When interstitial O atom in the vicinity of the a-HfO₂/a-In₂O₃ interface (layer: amorphous In₂O₃, distance from interface 1: 6.8 Å, bonded atoms: 1 In + 2 O (charge +2), 4 In (charge -2)) is calculated with HSE06 hybrid DFT (remark: one site in one model; a metastable level; the glass itself may hold the carrier; includes a wider rearrangement of the stack; the defect moves or rebonds away from this site; not converged with the cell's size; its depth differs with its charge; this method missed its lab check), the (-1/-2) charge transition level above the VBM of amorphous In₂O₃ is 1.42 eV, the thermodynamic transition level (-1/-2), energy below the conduction band minimum of amorphous In₂O₃ is 0.62 eV, the (-1/-2) charge transition level above the VBM of amorphous HfO₂ is 1.65 eV and the thermodynamic transition level (-1/-2), energy below the conduction band minimum of amorphous HfO₂ is 3.90 eV.